Computed values

r²SCAN predicts that cubic BiCu$_{7}$O$_{12}$ (Im$\bar{3}$, #204) has an average atomic basin volume of bismuth from Bader analysis of 14.7 Å^3, an average atomic basin volume of copper from Bader analysis of 7.9 Å^3 and an average atomic basin volume of oxygen from Bader analysis of 10.2 Å^3.
r²SCAN predicts that IrAuZn2 (P4/mmm) has an average atomic basin volume of iridium from Bader analysis of 18.3 Å^3, an average atomic basin volume of gold from Bader analysis of 19.1 Å^3 and an average atomic basin volume of zinc from Bader analysis of 10.2 Å^3.